Simulation summary

Calculations on the (001) surface of Tl2Te3 (space group C2/c) (ending in Te over Te and Tl, from the bulk band edges) with DFT-HSE06 yield an electron affinity χ of 4.21 eV.
With r²SCAN+rVV10 with HSE06 band edges, we obtain for a Na$_{\mathrm{Cs}}$ center in anti-CdCl2-type Cs$_{2}$O (space group No. 166) (in the growth that favours it most) a formation energy with the Fermi level at midgap of 0.28 eV.